Computed values

the reaction Ru(hfac)2(CO)2* → Ru(CF3C(O)CC(CF3)O)(hfac)(CO)2* + H* on Ru(0001) precovered with 5.0 O per nm², 1.59 nm² cell, hfac: hexafluoroacetylacetonate by harmonic transition-state theory on optB88-vdW//rev-vdW-DF2 (remark: the same calculation in rev-vdW-DF2 missed its lab check on clean surfaces' barriers; the barrier may be too high, as the path starts above the reactants' lowest state; any barrier to entering the layer is left out; may be too fast, as any rise to the separated fragments isn't counted) → decadic logarithm of the reactive sticking coefficient at 300 °C in the absence of blocking by the layer 0.0